Simulation summary

The (100) facet of Cu2MnSiS4 in I-42m (slab thickness = 5.3 Å) was studied in DFT (PBEsol), where its magnetic moment equals 0.62 μB/atom.

RhNiCu2 in I-4m2 was studied in DFT (PBEsol), where its cell volume per atom equals 11.8 Å³/atom.

Within DFT (PBEsol), Sc2HfZn6 in P6/mmm is found to have a softest optical mode frequency at q = 0 (negative if unstable) of 94.39 1/cm.

Within DFT (PBEsol), a neutral N interstitial in Au6Zn8Sn in R-3 (30-atom cell, from the pure elements) is found to have an E_f of 1.39 eV.

The (100) facet of Rh5Ge3 in Pbam (slab thickness = 10.8 Å) was studied in DFT (PBEsol), where its work function φ equals 4.57 eV.

Within rVV10, an isolated sheet of Ta2TiPt2Se10 in Cm (2-layer slab) is found to have a DOS within ~0.2 eV of EF of 0.337 states/eV per atom.

Ti2Mo3Si4 in P21/c was studied in r2SCAN meta-GGA, where its lattice constant a equals 6.560 angstrom, its unit-cell parameter b equals 6.632 angstrom and its unit-cell edge length c equals 6.420 angstrom.

Sr6RhGa2 in P-62m was studied in HSE06 hybrid DFT, where its calculated band gap Eg equals 0.00 eV.

Within DFT (PBEsol), the (10-10) facet of Hf2Pd3In in P-3m1 (slab thickness = 4.0 Å) is found to have a DOS within ~0.2 eV of EF of 0.686 states/eV per atom.

The (100) surface of YMnFeSi2 in I-4m2 (3.8 Å film) was studied in DFT (PBEsol), where its DOS within ~0.2 eV of EF equals 0.957 states/eV per atom, its spin polarization near the Fermi level equals -30.60 % and its maximum atom-resolved spin moment equals 2.975 μB.

Sb substituting for P (site 1 of 4) in In3GaP2As2 in R3m (1 in 12) was studied in SCAN+rVV10 (remark: doubtful: it includes the strain energy of another functional's geometry), where its ΔE_sub equals 0.66 eV.

A neutral C monovacancy in Zr3CN in R3m (35-site supercell) was studied in HSE06 hybrid DFT (remark: doubtful: the average over energy may be far from the value at the Fermi level itself, and can even change the other way), where its DOS within ~0.4 eV of EF equals 0.456 states/eV per atom.

LaAgOSe in P4/nmm was studied in r2SCAN meta-GGA, where its ΔEf equals -2.22 eV atom⁻¹.

Within DFT (PBEsol), Ga2AlAsP2 in C2221 is found to have an empirical-model Hv of 7.155 GPa, a polycrystalline P-wave velocity of 5.991 km/s, a transverse sound velocity vt of the polycrystalline aggregate of 3.444 km/s and a Debye temperature from elastic wave velocities of 412.7 K.

Within r2SCAN+SOC, RuSn5Pb3 in P-62m is found to have a ΔEf of 0.08 eV atom⁻¹.

TlHgInBr5Cl in P1 was studied in r2SCAN meta-GGA, where its ΔEf equals -0.99 eV atom⁻¹.